Computed values

With r²SCAN, we obtain for InPtTm (P$\bar{6}$2m, no. 189) a resistivity at 300 K (a) of 62 μΩ cm and a resistivity at 300 K (c) of 23 μΩ cm.